## ordered Hf0.5Zr0.5O2 [P21], Co in an interstitial position, ordered alloy
DD-RSH-CAM results
remark: a lower state may be missing; less sure for a partly filled d or f shell; a charge may not be stable; this method missed its lab check
(+/0) charge transition level above the VBM: 5.45 eV
(+/0) charge transition level below the CBM: 1.27 eV
(0/−) charge transition level above the VBM: 5.60 eV
(0/−) charge transition level below the CBM: 1.12 eV
(2−/3−) charge transition level above the VBM: 6.72 eV
(2−/3−) charge transition level below the CBM: 0.00 eV

## InGaZnO4 [P2/m], Ga vacancy defect next to Al substituting for Zn, no cation disorder, net spin moment per supercell 1 μB in charge state -1 and 0 μB in charge state -2
DFT-r2SCAN results
remark: one charge is never the lowest (negative U); the same atoms are lower as another defect; this method missed its lab check
(−/2−) charge transition level above the VBM: 0.67 eV
(−/2−) charge transition level below the CBM: 1.12 eV

## B1 MgO, H in an interstitial position next to Ti substituting for Mg, lowest-energy configuration for each charge state
DD-r2SCAN results
remark: not checked against measurements
(+/0) charge transition level above the VBM: 4.94 eV
linear pressure coefficient of ε(+1/0) − E_VBM: 17 meV/GPa
pressure derivative of the (+1/0) level depth below the conduction-band minimum: 48 meV/GPa

## orthorhombic Sb2Se3 [Pnma], interstitial Ta
DFT-HSE06 results
remark: a lower state may be missing; the guest may have taken a host atom's site; spin-orbit coupling matters here, and is left out; less sure for a partly filled d or f shell; an unsure finite-size correction; this method missed its lab check
(5+/2+) charge transition level above the VBM: 0.76 eV
(5+/2+) charge transition level below the CBM: 0.68 eV

## YAG (Y3Al5O12), Fe substituting for Y
DFT-HSE06 results
remark: less sure for a partly filled d or f shell; the host's gap may be too narrow; this method missed its lab check
(+/0) charge transition level above the VBM: 0.61 eV
(+/0) charge transition level below the CBM: 5.68 eV
(0/−) charge transition level above the VBM: 3.09 eV
(0/−) charge transition level below the CBM: 3.20 eV

## wurtzite CdSe [P63mc], Pt on Cd's site
DFT-HSE06 results
remark: spin-orbit coupling matters here, and is left out; less sure for a partly filled d or f shell
(+/0) charge transition level above the VBM: 0.55 eV
(+/0) charge transition level below the CBM: 1.04 eV
(0/−) charge transition level above the VBM: 1.44 eV
(0/−) charge transition level below the CBM: 0.14 eV

## normal spinel MgAl2O4, Nb substituting for Mg
DFT-HSE06 results
remark: less sure for a partly filled d or f shell; a charge may not be stable; the carriers may be the host's own; the host's gap may be too narrow
(0/2−) charge transition level above the VBM: 7.08 eV
(0/2−) charge transition level below the CBM: 0.10 eV

## interstitial Nb impurity in hydrogenated silicon carbonitride dielectric (amorphous SiCN:H, [H] = 39 at.%), cell average, taking the minimum-energy configuration from each cell
PBEsol on r2SCAN geometries results
remark: not checked against measurements; the glass is a bond-switching model; inside a band
(3+/2+) charge transition level above the VBM: -0.71 eV

## antiferrodistortive SrTiO3, Cr substituting for Ti, total magnetization (μB): 2 for q = 0, 3 for q = -1
HISS results
remark: depends on the cell's size; may include a distortion of the host itself; this method missed its lab check
(0/−) charge transition level above the VBM: 1.38 eV
(0/−) charge transition level below the CBM: 2.68 eV

## Al7BN8 [Cm], P substituting for N, chemically ordered alloy, host site 2a with 1 B/3 Al coordination, d_avg = 1.83 Å
G0W0@r2SCAN + r2SCAN relaxation energies results
remark: an unsure finite-size correction; the host's gap may be too narrow; not converged with the cell's size; not checked against measurements
(6+/4+) charge transition level above the VBM: 1.12 eV
(4+/2+) charge transition level above the VBM: 1.27 eV

## ordered In0.25Al0.75As [P-43m], Na substituting for In, ordered alloy
r2SCAN with HSE06 band edges + a polaron self-interaction correction results
remark: not converged with the cell's size; may be too deep; a charge may not be stable
(−/2−) charge transition level above the VBM: 0.95 eV
(−/2−) charge transition level below the CBM: 1.20 eV

## ferroelectric LiTaO3 [R3c], Au on Li's site
r2SCAN with HSE06 band edges results
remark: spin-orbit coupling matters here, and is left out; less sure for a partly filled d or f shell; a charge may not be stable; the host's gap is unsure
(3+/2+) charge transition level above the VBM: 2.01 eV
(3+/2+) charge transition level below the CBM: 3.43 eV